DFT results

Calculations on a free-standing (100) film of 6 cation layers cut from polar orthorhombic (Pca21) HfO2 (polar axis c, 1×2 cell, bare, doped with 1 Ce for Hf per 51 Å² cell, dopants in the middle layers) with one-shot HSE06 on r²SCAN+rVV10 orbitals and geometries (remark: not checked against measurements) yield a solution energy per Ce from fluorite-type (C1) CeO2, precipitating monoclinic HfO2 of 0.565 eV per Ce.